Simulation summary

| Crystal | Case | Theory | Remark | Transition-state level, with the zero of energy at the separated reactants [eV] |
|---|---|---|---|---|
| clean ruthenium (0001) surface | reaction Ru(EtCp)(NC4H4) → Ru(EtCp)* + NC4H4* (Ru(EtCp)(NC4H4) = (ethylcyclopentadienyl)(pyrrolyl)ruthenium), in-plane cell area 1.01 nm² | RPBE//r²SCAN+rVV10 | r2SCAN+rVV10 missed its lab check on barriers; a higher saddle may lie on the way; crowded by its periodic images | -0.62 |